DFT results

r2SCAN+rVV10 run on In0.104Ga0.896Se in P63/mmc, random alloy finished: mixing enthalpy = 5.3 meV per atom, solid-solution interaction parameter W = 0.114 eV per shared site, mass density = 5.07 g/cm3, relative volume deviation from Vegard's law = 0.2 %